First-principles data

Task: estimate the r2SCAN on HSE06 geometries result for the Hf-Hf pair (Hf_Al–Hf_Al) in AlN (charge +1, spin 1/2, about Cs symmetry, nucleus: Al with 4 N at 1.87 to 1.91 Å, 3.08 Å from the atom with the most spin) (remark: the isotropic part lacks core polarization).
Answer: ²⁷Al Fermi contact coupling A_iso -6.59 MHz and ²⁷Al anisotropic hyperfine constant b (A∥ = a + 2b) 3.97 MHz

Task: estimate the HSE06-D3(BJ)//r2SCAN+rVV10 result for the reaction O-H* + Sn(dmamp)2 → O-Sn(dmamp)* + Hdmamp (first ligand exchange; dmamp = 1-dimethylamino-2-methyl-2-propoxo) on hydroxylated rutile SnO2(110), with 4.7 terminal OH and 4.7 bridging OH per nm² (1.29 nm² cell) (remark: r2SCAN+rVV10 missed its lab check on barriers; a lower path may exist; crowded by its periodic images; its electronic state is in doubt; sensitive to the slab's thickness).
Answer: activation energy from the adsorbed state 0.69 eV, apparent activation energy (TS relative to the separated reactants) -0.31 eV, Eb,rev referenced to the adsorbed products 0.18 eV and overall reaction barrier, maximum energy rise from any state to a subsequent state, including product desorption 0.69 eV

Task: estimate the harmonic transition-state theory on optB88-vdW//rev-vdW-DF2 result for the reaction Ir(MeCp)(chd)* → Ir(cyclo[C(CH2)CHCHCHCH])(chd)* + H* on Ir(211) precovered with 1.6 (MeCp) per nm² (1.82 nm² cell, chd: 1,3-cyclohexadiene) (remark: the same calculation in rev-vdW-DF2 missed its lab check on clean surfaces' barriers; an adsorbate's ring lies on the surface, and has nearly left its metal; may be too fast, as any rise to the separated fragments isn't counted).
Answer: lg(k_fwd/s⁻¹) at 200 °C 6.5, lg(k_fwd/s⁻¹) at 300 °C 7.9 and lg(k_fwd/s⁻¹) at 400 °C 8.8

Task: estimate the HSE06 on r2SCAN geometries result for an O atom (bonded to 3 Ga; 2.33 Å from the defect) at an O vacancy (charge +2; the missing O was bonded to 3 Ga; nearest metals Ga at 1.8 Å, Ga at 2.3 Å, Ga at 2.4 Å, Ga at 2.5 Å and In at 3.5 Å) in amorphous indium-gallium oxide (1:5 In:Ga) (remark: such values missed their lab check; a learned potential made the glass).
Answer: ¹⁷O NMR quadrupolar coupling parameter C_Q 5.56 MHz

Q: What does hybrid DFT (HSE06) give for the La-W pair (La_Hf–W_Hf) in ZrHfO₄ in Pc, No. 7 (an ordered alloy, in its lowest form at each charge) (remark: the supercell may bias an open shell's anisotropy; not checked against measurements)?
A: The change in charged-state formation energy at EF = VBM, q = -1, hydrostatic ΔV/V = -1.5% is 248 meV, the change in charged-state formation energy at EF = VBM, q = -1, hydrostatic ΔV/V = +1.5% is -233 meV, the change in defect formation energy at -2% biaxial strain in the (001) plane for charge state -1, with the Fermi level at the VBM is 383 meV, the change in defect formation energy at +2% biaxial strain in the (001) plane for charge state -1, with the Fermi level at the VBM is -372 meV, the ΔE^f (q = -1, EF = Ev, σ ∥ [100], ε = -1%) is 36 meV and the ΔE^f (q = -1, EF = Ev, σ ∥ [100], ε = +1%) is -38 meV.

Q: What does DFT (PBEsol) give for Sb diffusion along the (10-11)[1-210] symmetric tilt grain boundary in hcp Ru (remark: the same calculation in r2SCAN missed its lab check)?
A: The segregation energy referenced to the solute's lowest-energy site in bulk Ru (negative values favor segregation) is -0.33 eV.

Task: estimate the harmonic transition-state theory on r2SCAN+rVV10//rev-vdW-DF2 result for the reaction Co(iPr-amd)2* → Co(iPr-amd)* + iPr-amd* on Co/Si-terminated CoSi(100) precovered with 1.9 N(CH3)2 per nm² (1.56 nm² cell, iPr-amd: N,N'-diisopropylacetamidinate) (remark: the same calculation in rev-vdW-DF2 missed its lab check on clean surfaces' barriers; the energy of spin polarization is rev-vdW-DF2's; close to its periodic image, so may depend on the cell's size; the barrier may be far too high, as the path may not begin at the reactant's lowest pose; the surface itself rearranges; the layer rearranges into a higher form than its reference, and a lower one may exist; only an estimate, as no saddle converged; the slab's lower magnetic state isn't used; may be too fast, as any rise to the separated fragments isn't counted; may be off by tenths of an eV, from the treatment of spin; may be bound too weakly, as this method favours another spin).
Answer: lg(k_fwd/s⁻¹) at 200 °C -12.8, lg(k_fwd/s⁻¹) at 300 °C -8.3 and lg(k_fwd/s⁻¹) at 400 °C -5.1

Q: What does HSE06 on r2SCAN geometries give for an In atom (neighbours O at 2.16, 2.16, 2.18, 2.19, 2.27 and 2.42 Å; nearest metal In at 3.22 Å; 6.21 Å from the defect) at an O vacancy holding one H (charge 0; as H on metal; the missing O was bonded to 2 In and 1 Ga; nearest metals Ga at 2.1 Å, In at 2.4 Å, In at 2.8 Å, In at 3.2 Å and In at 3.5 Å) in amorphous In-Ga-Zn-O (In:Ga:Zn = 10:1:1) (remark: not checked against measurements; a learned potential made the glass; it may ionize in a larger cell; this method's Ga and In couplings were 30 to 70% too small in two measured radicals; the isotropic part lacks core polarization; this form is never the stable one in HSE06)?
A: The isotropic hyperfine interaction with the indium-115 nucleus is 98.0 MHz, the ¹¹⁵In hyperfine coupling tensor principal component (smallest in magnitude) is 95.0 MHz, the intermediate-magnitude principal value of the ¹¹⁵In hyperfine tensor is 96.0 MHz and the principal ¹¹⁵In hyperfine coupling constant of greatest magnitude is 104 MHz.